First-principles data

At the r2SCAN+rVV10 level, Y2W3O12 [C2/c] shows an average volume per atom of 13.2 Å3/atom. At the r2SCAN level, Na3AgO2 [Ibam] shows a computed Eg (direct) of 1.70 eV. At the r2SCAN+rVV10 level, Ca2AsI [R-3m] shows a largest Brillouin scattering figure of merit n⁷p²/ρv of 538.3 10⁻⁹ m² s/kg, a dn_avg/dP of 21.49 10⁻³ per GPa, a highest photoelastic stress coefficient of 7.26 per TPa and a maximum acousto-optic figure of merit M2 for longitudinal waves of 15.4 10⁻¹⁵ s³/kg. According to PBEsol, K3Tl5Cu12Te16 [P4/mmm] (wavelength: 555, thickness: 200) has a polarization-dependent reflectance difference (555 nm) of 10 points. At the r2SCAN level, CoMoN2 [P-6m2] shows a mass density of 7.87 g/cm³, an energy above the lowest-energy combination of other phases of 128 meV per atom, a crystal binding energy relative to isolated atoms of 5.21 eV atom⁻¹ and a DOS at the Fermi level of 0.12 per eV per atom. At the PBE level, NaPtIn [P-62m] shows a mass density of 8.45 g/cm³, an energy above the lowest-energy combination of other phases of -20 meV per atom, a crystal binding energy relative to isolated atoms of 3.33 eV atom⁻¹ and a DOS at the Fermi level of 0.33 per eV per atom. As measured, Li3PO4 (γ, Pnma) has a band gap of 8.0 eV (single crystal). According to HSE06, beta-Li3PO4 has a computed electronic band gap of 8.01 eV. At the r2SCAN level, Sc3Ti2N5 [C2/m] shows a lowest principal plasma energy of 4.64 eV, a fraction of incident solar radiation absorbed by a flat surface of 50 %, a LSPR quality factor −ε′/ε″ (λ = 633 nm) of 0.00, a R at 633 nm of 10 %, a visible light transmittance of a film 10 nm thick of 72 % and a polarization-dependent reflectance difference (633 nm) of 10 points. At the r2SCAN, of the electrons alone, at long wavelengths level, NaTe2O6 [C2/m] shows a refractive index (RI) of 2.268 and a birefringence of 0.311. At the r2SCAN, of the electrons alone, at long wavelengths level, Cs2K5O2I3 [I4/mmm] shows a birefringence of 0.056 and a refractive index (RI) of 1.721. According to r2SCAN, Cs2ZrSCl4 [P4mm] has a high-frequency dielectric constant of 3.14, a minimum optical vibrational frequency of 42 cm⁻¹, a highest Γ-point phonon frequency including LO–TO splitting of 415 cm⁻¹, a highest principal index of refraction of 2.02 and a maximum principal-axis Born charge Z* for Zr of 8.68 e. At the r2SCAN level, Na2BeF4 [P21/c] shows a computed electronic band gap of 7.80 eV.